Mn3Ni in #194 by r²SCAN → unscreened plasma energy of free electrons 3.47 eV, lowest plasmon 13.21 eV, sunlight absorbed by an opaque piece 43 %, daylight through a 10 nm film 18 %, mean interband ε2 from 800 to 2500 nm 31
IrPtIn2 in #123 by r²SCAN → unscreened plasma energy of free electrons 6.25 eV, least unscreened plasma energy over polarisations 5.52 eV, lowest plasmon 14.64 eV, sunlight absorbed by an opaque piece 42 %, daylight through a 10 nm film 31 %, width of hyperbolic range 0.00 eV
Mn2Fe7 in #164 by r²SCAN → unscreened plasma energy of free electrons 5.57 eV, least unscreened plasma energy over polarisations 5.49 eV, lowest plasmon 6.99 eV, plasmonic quality −ε1/ε2 at 633 nm 0.01, sunlight absorbed by an opaque piece 40 %, daylight through a 10 nm film 31 %
IrZnB in P21/m by r²SCAN → unscreened plasma energy of free electrons 3.87 eV, least unscreened plasma energy over polarisations 2.82 eV, lowest plasmon 21.47 eV, sunlight absorbed by an opaque piece 53 %, daylight through a 10 nm film 23 %, width of hyperbolic range 0.01 eV
UPd2Ge2 in #139 by r²SCAN → unscreened plasma energy of free electrons 3.41 eV, least unscreened plasma energy over polarisations 2.88 eV, lowest plasmon 15.33 eV, sunlight absorbed by an opaque piece 44 %, daylight through a 10 nm film 33 %, width of hyperbolic range 0.00 eV
ZrTl in #123 by r²SCAN → unscreened plasma energy of free electrons 5.38 eV, least unscreened plasma energy over polarisations 4.14 eV, lowest plasmon 14.13 eV, sunlight absorbed by an opaque piece 46 %, daylight through a 10 nm film 23 %, width of hyperbolic range 0.00 eV
La8AuAl2 in C2/m by r²SCAN → unscreened plasma energy of free electrons 2.19 eV, least unscreened plasma energy over polarisations 1.95 eV, lowest plasmon 11.47 eV, plasmonic quality −ε1/ε2 at 633 nm 0.40, sunlight absorbed by an opaque piece 34 %, daylight through a 10 nm film 20 %
ScPd2Cu3 in #15 by r²SCAN → unscreened plasma energy of free electrons 4.19 eV, least unscreened plasma energy over polarisations 3.49 eV, lowest plasmon 9.36 eV, plasmonic quality −ε1/ε2 at 633 nm 0.01, sunlight absorbed by an opaque piece 40 %, daylight through a 10 nm film 26 %
La3CuAg2In3 in P-62m by r²SCAN → unscreened plasma energy of free electrons 2.46 eV, least unscreened plasma energy over polarisations 1.92 eV, lowest plasmon 11.48 eV, plasmonic quality −ε1/ε2 at 633 nm 0.18, sunlight absorbed by an opaque piece 42 %, daylight through a 10 nm film 24 %
ScTaB3 in #63 by r²SCAN → unscreened plasma energy of free electrons 4.82 eV, least unscreened plasma energy over polarisations 4.02 eV, lowest plasmon 21.89 eV, sunlight absorbed by an opaque piece 49 %, daylight through a 10 nm film 29 %, width of hyperbolic range 0.00 eV
NiPd5Al6 in Immm by r²SCAN → unscreened plasma energy of free electrons 7.14 eV, least unscreened plasma energy over polarisations 6.74 eV, lowest plasmon 18.08 eV, plasmonic quality −ε1/ε2 at 633 nm 1.7, sunlight absorbed by an opaque piece 29 %, daylight through a 10 nm film 65 %
MgRuCuGa in Pmmm by r²SCAN → unscreened plasma energy of free electrons 5.26 eV, least unscreened plasma energy over polarisations 4.62 eV, lowest plasmon 17.17 eV, plasmonic quality −ε1/ε2 at 633 nm 0.08, sunlight absorbed by an opaque piece 44 %, daylight through a 10 nm film 43 %
LaAgAu in #51 by r²SCAN → unscreened plasma energy of free electrons 4.23 eV, least unscreened plasma energy over polarisations 3.77 eV, lowest plasmon 11.04 eV, plasmonic quality −ε1/ε2 at 633 nm 0.91, sunlight absorbed by an opaque piece 35 %, daylight through a 10 nm film 43 %
Li5Au5Ge2 in #166 by r²SCAN → unscreened plasma energy of free electrons 4.64 eV, least unscreened plasma energy over polarisations 2.79 eV, lowest plasmon 10.52 eV, plasmonic quality −ε1/ε2 at 633 nm 0.37, sunlight absorbed by an opaque piece 39 %, daylight through a 10 nm film 29 %
La3Ir2Si3 in #63 by r²SCAN → unscreened plasma energy of free electrons 2.59 eV, least unscreened plasma energy over polarisations 1.66 eV, lowest plasmon 14.66 eV, sunlight absorbed by an opaque piece 47 %, daylight through a 10 nm film 27 %, width of hyperbolic range 0.00 eV
Y10Sn3Sb3 in #189 by r²SCAN → unscreened plasma energy of free electrons 2.01 eV, least unscreened plasma energy over polarisations 1.94 eV, lowest plasmon 14.08 eV, sunlight absorbed by an opaque piece 54 %, daylight through a 10 nm film 34 %, width of hyperbolic range 0.00 eV